Simulation summary

At the evGW0@r²SCAN level, Ca4LaB3O10 (Cm) (at 10 GPa) shows a calculated smallest direct gap of 7.389 eV. According to WC, Na4BaAs2 (R-3m) has a calculated smallest direct gap of 0.561 eV. At the HSE06 level, MgLaNS (R3m) shows a calculated smallest direct gap of 3.595 eV. According to DSH, HAlSe2 (Cm) has a calculated smallest direct gap of 3.741 eV. At the revTPSS level, LuGa2N3 (Imm2) shows a calculated smallest direct gap of 2.004 eV. At the r²SCAN+D3(BJ)-ATM level, cubic boron arsenide ([001] axis strained uniaxially by +1.5%) shows a calculated smallest direct gap of 3.336 eV. Experimentally, unstrained BAs (F-43m) has a smallest direct gap of 4.12 eV (298 K, ellipsometry). According to HSE06, RbCu3SSe (P3m1) (using the CsCu3SSe cell parameters) has a calculated smallest direct gap of 2.942 eV. At the LC-ωPBE level, PbBiF5 (C2/c) shows a calculated smallest direct gap of 9.614 eV.